With r2SCAN+rVV10, we obtain for Ag3PtSbTe4 (space group P21) (no spin) a formation enthalpy of -0.17 eV atom⁻¹.